bare Ru(0001), reaction Hf(NMe2)4 → C8H23HfN4* + H* (by C-H scission; Hf(NMe2)4 = tetrakis(dimethylamido)hafnium) at a full inhibitor layer of 1-hexyne (bound by BuCCH → C6H9* + ½ H2; 6.3 per nm²), 1.57 nm² cell, gas at 10 Pa by transition-state theory on optB88-vdW//r2SCAN+rVV10 (remark: not checked against measurements; a surface atom is drawn up, over an unknown barrier; from a constrained structure, not a true saddle; the final products' energy is unknown; with estimated vibrations) => log₁₀ of the net reaction rate per surface site (s⁻¹) at 150 °C, side reactions ignored -71.1, log₁₀ of the net reaction rate per surface site (s⁻¹) at 250 °C, side reactions ignored -58.8, log₁₀ of the net reaction rate per surface site (s⁻¹) at 350 °C, side reactions ignored -50.4
amorphous SiO2 surface bearing 4.1 OH groups per nm², reaction O-[C3H9Si]* + HfCl4 → O-HfCl3* + [C3H9Si]Cl at a full inhibitor layer of (dimethylamino)trimethylsilane (bound by SiMe3(NMe2) + H* → SiC3H9* + C2H7N; 2.8 per nm²), 1.45 nm² supercell, gas pressure 10 Pa by transition-state theory on r2SCAN+rVV10 (remark: not checked against measurements; one patch of a glass that a learned potential made; the slab has a lower form; with estimated vibrations) => log₁₀ of the net reaction rate per surface site (s⁻¹) at 150 °C, side reactions ignored -11.9, log₁₀ of the net reaction rate per surface site (s⁻¹) at 250 °C, side reactions ignored -9.9, log₁₀ of the net reaction rate per surface site (s⁻¹) at 350 °C, side reactions ignored -8.4